PBEsol gives SnNaS2(11-20) in R-3m (film 7.7 angstroms in thickness) a mean NN distance of 2.584 angstrom, a z_max − z_min of the slab's atomic positions of 5.804 angstrom and a closest atom–atom distance of 2.433 angstrom.
PBE predicts that ordered In0.5Ga0.5Te(11-20) in R-3m (film 6.4 angstroms in thickness) has a mean NN distance of 2.847 angstrom, a z_max − z_min of the slab's atomic positions of 5.445 angstrom and a closest atom–atom distance of 2.592 angstrom.